Simulation summary

gas-phase dissociative ionization e⁻ + HfBr(NMe2)2 → HfBr(NMe2) + NMe2⁺ + 2 e⁻ by ωB97M-V//ωB97X-D3(BJ) (remark: not checked against measurements; the spin-orbit correction may lower a closed shell slightly too much; a ground state's spin is unsure; the ion is taken intact, though it has a lower isomer) -> minimum energy thermochemically required for the reaction at 0 K 12.64 eV
gas-phase DEA reaction OsO₂Cl + e⁻ → OsOCl⁻ + O by PBE0-D3(BJ)//ωB97X-D3(BJ) (remark: not checked against measurements) -> minimum energy thermochemically required for the reaction at 0 K 3.70 eV
the gas-phase ion-pair formation e⁻ + Ta(GeH3)Cl4 → Ta(GeH3)Cl3⁺ + Cl⁻ + e⁻ by PBE0-D3(BJ)//ωB97X-D3(BJ) (remark: not checked against measurements) -> minimum energy thermochemically required for the reaction at 0 K 7.44 eV
process SeOF(g) + e⁻ → SeF(g) + O⁺(g) + 2e⁻ by CCSD(T)//ωB97X-D3(BJ) (remark: not checked against measurements) -> minimum energy thermochemically required for the reaction at 0 K 17.84 eV